Computed values

Crystal	Symmetry	Theory	Average volume per atom [Å³/atom]
BaSr2PbTe4	Pmm2	r²SCAN+rVV10	38.0